DFT results

Compound, Symmetry, Functional, Result
Ba2CaSnSe4, P2/m, r2SCAN+rVV10, per-atom electron population of the occupied Ba(5p) states 6.0; centre of gravity of the occupied Ba 5p states with respect to the top of the valence band -12.80 eV; per-atom electron population of the occupied Sn(5s) states 1.9; centre of gravity of the occupied Sn 5s states with respect to the top of the valence band -5.26 eV; per-atom electron population of the occupied Sn(5p) states 1.7; per-atom electron population of the occupied Se(4p) states 5.2
CuC3N3H4Cl, P-1, r2SCAN+rVV10, second-order elastic constant C45 1.9 GPa; second-order elastic constant C46 -3.1 GPa; second-order elastic constant C56 3.8 GPa
C18H30Cl2O2P2PtS2, P-1, r2SCAN+rVV10, sulfur electric field gradient (V_zz) 17.2 ×10²¹ V/m²; S quadrupolar asymmetry parameter η_Q 0.54; absolute value of the nuclear quadrupole coupling constant of sulfur 28.9 MHz; S NQR frequency ν_NQR (highest line) 15.1 MHz; chlorine electric field gradient (V_zz) 21.2 ×10²¹ V/m²; Cl quadrupolar asymmetry parameter η_Q 0.10
V3Mo3Fe, P2_1/m, r²SCAN, average Bader volume of V 11.3 Å3; average Bader volume of Mo 16.6 Å3; average Bader volume of Fe 14.5 Å3
CuMgPdO4, Imma, r2SCAN+U, per-atom electron population of the occupied Cu(3d) states 9.2; centre of gravity of the occupied Cu 3d states with respect to the top of the valence band -3.30 eV; per-atom electron population of the occupied Pd(4d) states 7.8; centre of gravity of the occupied Pd 4d states with respect to the top of the valence band -4.10 eV; per-atom electron population of the occupied O(2p) states 5.1; centre of gravity of the occupied O 2p states with respect to the top of the valence band -3.39 eV
Nb2Ni9Au, P4/mmm, r²SCAN, compression modulus 217 GPa
RbBiZnF6, P-31c, r²SCAN, conduction-band density-of-states effective mass 1.2 m₀; 300 K effective density of conduction-band states N_C 3.1e+19 per cm³; CB1–CB2 separation 0.21 eV; effective mass of a hole (m*_h) 9.3 m₀; density-of-states mass m_d* for holes 21 m₀; effective DOS N_v (T = 300 K) 2.5e+21 per cm³
Mg4IrIn3, P4/mmm, r²SCAN, per-atom electron population of the occupied Ir(5d) states 8.7; centroid of the occupied Ir 5d PDOS (E_F = 0) -2.19 eV; per-atom electron population of the occupied In(5s) states 1.4; centroid of the occupied In 5s PDOS (E_F = 0) -5.48 eV; per-atom electron population of the occupied In(5p) states 2.7; centroid of the occupied In 5p PDOS (E_F = 0) -3.08 eV
Cr3Al, Fm-3m, r2SCAN + spin-orbit coupling, spin magnetization 0.65 T
BaYMg2, P4/mmm, r²SCAN, DOS at the Fermi level 0.86 per eV per atom
SrAm2Ti2O7, I4/mmm, r2SCAN+U, DOS at the Fermi level 0.14 per eV per atom
SnHSe2, Pm, r2SCAN+rVV10, volume 25 Å³ per atom